Calculated properties

* Zr3PdAu2Zn3 (space group P-62m, No. 189): DFT-PBEsol lattice constant a 7.434 Å, lattice constant c 3.249 Å
* Zn8S5Se3 (space group Pmm2), Al substituting for Zn (site 4 of 5), 1 in 16: r²SCAN+SOC (remark: doubtful: it includes the strain energy of another functional's geometry) substitution energy 1.33 eV
* (010)-oriented Cd3ZnS3Te surface (space group Cm, No. 8), t_film = 4.1 Å: DFT-r2SCAN electron affinity 3.37 eV
* Fe4NiAl5 (space group P4/mmm, No. 123): DFT-r2SCAN (remark: doubtful: it relaxed to a cell whose proportions differ from the given one's by over 8%) density of states within about 0.2 eV of the Fermi level 0.643 states/eV per atom, spin polarisation near the Fermi level -39.01 %, elastic constant C11 98.16 GPa, elastic constant C12 195.1 GPa, elastic constant C13 58.73 GPa, elastic constant C33 236.1 GPa
* Ba3Ti2PbO9 (space group P-3m1), neutral Ba vacancy (site 2 of 2), 30-atom cell: DFT-r2SCAN (remark: doubtful) net spin moment of the cell 2 μB
* CdZnS2 (space group I-42d, No. 122): DFT-PBEsol formation energy -0.71 eV/atom
* MoSi2-type Ti2Pd, Sr atom occupying a Ti lattice site (SrTi), 1/18 substitution: DFT-r2SCAN lattice constant a 3.143 Å, lattice constant c 10.03 Å, mean distance from the doped site to its 14 nearest neighbours 3.074 Å, change in volume per atom 3.706 %
* In2Al5GaTe2Se2S4 (space group Cm, No. 8): B3LYP (remark: doubtful: it includes the strain energy of another functional's geometry) energy of mixing from In2Al5GaTe4S4 and In2Al5GaSe4S4 in the Cm structure -1.499 meV/atom
* HfNi4Si2 (space group P42/mnm), neutral Hf-on-Ni antisite, 28-atom cell: AM05 density of states within about 0.4 eV of the Fermi level 0.686 states/eV per atom
* KScIn2Br6 (space group R3, No. 146), Cd atom occupying an In lattice site (CdIn) (site 2 of 2), 1/6 substitution: DFT (LDA) (remark: doubtful: it includes the strain energy of another functional's geometry) substitution energy 0.95 eV
* magnesium silicide (Mg2Si) (space group Fm-3m, No. 225), neutral Mg-on-Si antisite (MgSi), Si-rich case, periodic cell with 48 atoms: SevenNet-0 (machine-learned potential) formation energy 1.75 eV
* BeCdSn4Zn2Te8 (space group P-1, No. 2): DFT-PBEsol (remark: doubtful: the cell and its end members may not have kept one structure) energy of mixing from CdSn2ZnTe4 and BeSn2ZnTe4 in the C2/m structure 6.653 meV/atom
* (001)-oriented Fe8Sn surface (space group I4/mmm, No. 139), t_film = 3.6 Å: DFT-r2SCAN surface energy 1.97 J/m2
* SrNi2TeO6 (space group R3), neutral Te vacancy, 40-atom cell: DFT-r2SCAN (remark: doubtful: a label or description may not fit the structure that was computed) mean outward shift of the defect site's first shell of neighbours -0.003 Å
* Rh3Sn4, (100) film, about 12 Å thick: DFT-HSE06 (remark: doubtful) density of states within about 0.2 eV of the Fermi level 0.339 states/eV per atom
* Heusler NbRu2Al, Au atom occupying an Al lattice site (AuAl), 1/8 substitution: r²SCAN+rVV10 density of states within about 0.4 eV of the Fermi level 0.350 states/eV per atom
* Hf2ZrIr9 (space group P4/mmm), Pd substituting for Ir (site 3 of 4), 11.1% Pd: DFT-r2SCAN density of states within about 0.4 eV of the Fermi level 0.652 states/eV per atom
* Mg3ZnGe2O8 (space group R-3m): WC calculated widest gap near the Fermi level 2.422 eV, calculated gap between filled and empty levels 2.422 eV
* (101)-oriented MgPd5Al4 surface (space group P4/mmm, No. 123), t_film = 8.9 Å: DFT-HSE06 work function 4.07 eV
* (001)-oriented Hf2Nb2C3 surface (space group C2/m, No. 12), t_film = 10.7 Å: DFT-HSE06 density of states within about 0.2 eV of the Fermi level 0.393 states/eV per atom
* Sn3Ge3Se5Te (space group P3m1, No. 156), Bi atom occupying a Sn lattice site (BiSn) (site 2 of 3), 1/9 substitution: r²SCAN+rVV10 calculated gap between filled and empty levels 0.000 eV
* Zr3WN6 (space group Cmc21, No. 36): DFT-PBEsol calculated widest gap near the Fermi level 1.508 eV, calculated gap between filled and empty levels 1.508 eV
* AuSn4Sb3 (space group Pmn21), Li substituting for Sn (site 1 of 3), 1 in 16: DFT-PBEsol density of states within about 0.4 eV of the Fermi level 0.229 states/eV per atom
* Zr2PtNiGe4 (space group Pm), Ga substituting for Ge (next to 2 Ni and 1 Pt), 1 in 16: optB86b-vdW density of states within about 0.4 eV of the Fermi level 0.434 states/eV per atom